Calculated properties

At the r²SCAN+rVV10 level, a loss peak (mostly the O-H stretch of weakly hydrogen-bonded OH bonded to Si; the lower in wavenumber of 2 such) in the infrared difference spectrum (after less before, reacting groups only, field normal to the surface, 20 cm-1 line width) of the step O-H* + Hf(MeCp)2Me(OMe) → O-Hf(MeCp)2Me* + MeOH on α-cristobalite SiO2(101) with 4.9 single silanols per nm² (1.6 nm² cell) (remark: such values missed their lab check in r2SCAN+rVV10; the product may have lower forms) shows a band position (harmonic approximation) of 3697 cm^-1.